Computed values

La4Fe2AlGaC2 (I4/mmm) by rMS-RPBEl (remark: doubtful: the cell and its end members may not have kept one structure) -> energy of mixing from La2FeGaC and La2FeAlC in the P4/mmm structure 1.566 meV/atom